## α-cristobalite SiO2(101) surface with 4.9 single silanol groups per nm², band of the bend of CH bonded to two C and Ru (mixed with the C-C stretch of CH bonded to two C and Ru; the 3rd highest in wavenumber of 5 such; 2 modes per cell) at the reacting site before the step O-Ru(C5H5)* + H2O → O-Ru(OH)* + CpH (earlier: RuCp2 binds at O-H and loses Cp as CpH), simulation cell of 1.6 nm²
rev-vdW-DF2 results
remark: not checked against measurements
IR band intensity per simulation cell (electric field along the surface normal): 38 km/mol